First-principles data

DFT-r2SCAN gives Ba3Au4In4 in Immm, #71 a reflectance (450 nm) of 55 %, a reflectance (550 nm) of 52 %, a reflectance (633 nm) of 51 % and a reflectance (650 nm) of 52 %.

r2SCAN+rVV10 predicts that C10H10N4 in P-1, #2 has a mean Bader charge (C) of 0.38 e, a mean Bader charge (H) of 0.14 e and a mean Bader charge (N) of -1.31 e.

DFT-r2SCAN gives YCu4Sn in F-43m, #216 an electrons per atom (filled shells, Sn 5p) of 3.2 and a band centre from the Fermi level (filled shells, Sn 5p) of -3.85 eV.

DFT-r2SCAN gives MnCoRuGa in F-43m, #216 an electrons per atom (filled shells, Ga 4s) of 1.2, a band centre from the Fermi level (filled shells, Ga 4s) of -7.35 eV, an electrons per atom (filled shells, Ga 4p) of 2.5 and a band centre from the Fermi level (filled shells, Ga 4p) of -3.66 eV.

DFT-r2SCAN predicts that YScInGa in P4mm has an absorption of a small sphere in water (400 to 700 nm) of 14 μm²/μm³ and an absorption of a small sphere in water (700 to 1350 nm) of 4.4 μm²/μm³.

DFT-r2SCAN predicts that Ti2CrCu in P4/mmm has a site moments (Ti) of -0.49 μB, a site moments (Cr) of 2.09 μB and a site moments (Cu) of -0.04 μB.

r2SCAN+U gives NaFe3(PO4)3 in C2/c a bulk modulus of 111 GPa.

DFT-r2SCAN predicts that Ti5Co3 in P4/mmm has a states at the Fermi level of 0.65 per eV per atom.

DFT-r2SCAN predicts that ScGe in Cmcm has a shear modulus of 63.2 GPa, a Young's modulus of 155 GPa, a Poisson ratio of 0.23, a density of 5.10 g/cm³, a hydrostatic bulk modulus of 94.8 GPa and a universal anisotropy index of 0.25.

r2SCAN shifted to the HSE06 gap+SOC predicts that Ca3BiP in Pnma, #62 has a refractive index at long wavelengths of 3.04, an electronic permittivity of 9.25, a refractive index at 589 nm of 4.07, a birefringence at long wavelengths of 0.083, a birefringence at 589 nm of 0.082 and an onset of direct absorption at 1 per μm of 1.30 eV.

r2SCAN+U gives infinite-layer LaNiO2 a field gradient Vzz (La) of -1.05 ×10²¹ V/m², a field gradient's asymmetry (La) of 0.00, a quadrupole coupling size (La) of 5.24 MHz, a highest NQR line (La) of 1.12 MHz, a field gradient Vzz (O) of 4.07 ×10²¹ V/m² and a field gradient's asymmetry (O) of 0.36.

DFT-r2SCAN predicts that La2OS2 in Ibam, #72 has a quadrupole coupling size (O) of 0.125 MHz, a highest NQR line (O) of 0.037 MHz, a field gradient Vzz (S) of 1.82 ×10²¹ V/m², a field gradient's asymmetry (S) of 0.93, a quadrupole coupling size (S) of 3.06 MHz and a highest NQR line (S) of 1.73 MHz.

DFT-r2SCAN gives Zr4AuZn5 in C2/m, #12 a plasma frequency of 3.05 eV, a rms Fermi velocity of 3.47 ×10⁵ m/s, a resistivity times mean free path of 19.4 ×10⁻¹⁶ Ω m², a lowest plasma frequency of 2.28 eV, a highest plasma frequency of 3.38 eV and a resistivity times mean free path along best axis of 15.6 ×10⁻¹⁶ Ω m².

r2SCAN+U predicts that CaPu2F7 in R-3m has a site moments (Pu) of 4.72 μB.

DFT-r2SCAN predicts that Ca5Ga2N4 in Cmce, #64 has a field gradient Vzz (Ga) of 11.7 ×10²¹ V/m², a field gradient's asymmetry (Ga) of 0.36, a quadrupole coupling size (Ga) of 48.5 MHz and a highest NQR line (Ga) of 24.8 MHz.

r2SCAN+U gives InGaVF6 in P312 an electrons per atom (filled shells, Ga 4p) of 0.6, a band centre from the valence band top (filled shells, Ga 4p) of -7.48 eV, an electrons per atom (filled shells, V 3d) of 3.4, a band centre from the valence band top (filled shells, V 3d) of -0.65 eV, an electrons per atom (filled shells, F 2p) of 5.6 and a band centre from the valence band top (filled shells, F 2p) of -6.19 eV.

DFT-r2SCAN gives SrPt in Pnma, #62 a mean Bader basin volume (Sr) of 19.5 Å³ and a mean Bader basin volume (Pt) of 33.3 Å³.

DFT-r2SCAN gives SrRh4Si4 in P42/nmc, #137 a volume of 15.9 Å³/atom.

DFT-r2SCAN gives NiCu2Au8 in C2/m a mean Bader basin volume (Ni) of 11.5 Å³, a mean Bader basin volume (Cu) of 11.2 Å³ and a mean Bader basin volume (Au) of 17.6 Å³.

DFT-r2SCAN gives Pu2Te4O11Cl2 in P-1, #2 an electron mass (along [111]) of 22 m_e and an electron mass (at 12° from [11−1]) of 45 m_e.

DFT-r2SCAN predicts that La3TaPd12 in P4/mmm, #123 has a mean interband ε2 from 800 to 2500 nm of 15.

DFT-r2SCAN gives Pt5Ga2Al in Pbam, #55 an absorption of a small sphere in water (400 to 700 nm) of 15 μm²/μm³ and an absorption of a small sphere in water (700 to 1350 nm) of 3.4 μm²/μm³.

DFT-r2SCAN predicts that CeHfFe2H6 in R-3m, #166 has a volume of 9.4 Å³/atom.

r2SCAN+rVV10 gives C11H13N5 in P-1, #2 a hole mass (at 5° from a) of 33 m_e.

DFT-r2SCAN gives Fe2NiB2 in P4/mbm a nearest neighbours (B–B) of 1.79 Å, a nearest neighbours (Ni–B) of 2.15 Å and a nearest neighbours (Fe–B) of 2.17 Å.

DFT-r2SCAN predicts that Ba2LuNbO6 in Fm-3m, #225 has a distance to the next valence band of 0.00 eV.

r2SCAN+U shifted to the HSE06 gap gives Sr2FeO3 in Immm a refractive index at 589 nm (along a) of 2.23, a refractive index at 589 nm (along b) of 2.05 and a refractive index at 589 nm (along c) of 2.03.

DFT-r2SCAN predicts that Ti2Ta3W in P-1 has an elastic constant (C11) of 268 GPa, an elastic constant (C12) of 135 GPa, an elastic constant (C13) of 139 GPa, an elastic constant (C22) of 269 GPa, an elastic constant (C23) of 138 GPa and an elastic constant (C33) of 273 GPa.

DFT-r2SCAN predicts that Rb2KCrH6 in Fm-3m, #225 has a mean Bader charge (Rb) of 0.80 e, a mean Bader charge (K) of 0.79 e, a mean Bader charge (Cr) of 1.27 e and a mean Bader charge (H) of -0.61 e.

r2SCAN+SOC gives Fr3PbHg2F9 in P-3m1 a valence spin splitting of 0.00 meV, a valence spin splitting coefficient α of 0.00 eV Å, a conduction spin splitting of 0.00 meV and a conduction spin splitting coefficient α of 0.00 eV Å.

DFT-r2SCAN gives Ba2Mg3Ga2 in C2/m, #12 a quadrupole coupling size (Ga) of 15.7 MHz and a highest NQR line (Ga) of 7.87 MHz.

DFT-r2SCAN predicts that Hf4GeC2As in P-6m2, #187 has a field gradient Vzz (As) of -1.84 ×10²¹ V/m², a field gradient's asymmetry (As) of 0.00, a quadrupole coupling size (As) of 13.8 MHz and a highest NQR line (As) of 6.92 MHz.